{"formula": "TiRhCoZn", "sg": "F-43m", "case": "(110) surface, 8.3 Å film", "xc": "HISS", "density of states N(E) averaged over approximately EF ± 0.2 eV [states/eV per atom]": 0.318}
{"formula": "MgYAu2", "sg": "P63/mmc", "xc": "r2SCAN+SOC", "density of states N(E) averaged over approximately EF ± 0.2 eV [states/eV per atom]": 0.606}
{"formula": "In3 La3 Rh1 Sn2 (10-10) surface", "sg": "P-62m", "case": "t_film = 19.9 Å", "xc": "rev-vdW-DF2", "density of states N(E) averaged over approximately EF ± 0.2 eV [states/eV per atom]": 0.506}
{"formula": "Nb1 Ta1 V1 W1 (110) surface", "sg": "F-43m", "case": "t_film = 11.2 Å", "xc": "r2SCAN+SOC", "density of states N(E) averaged over approximately EF ± 0.2 eV [states/eV per atom]": 1.187}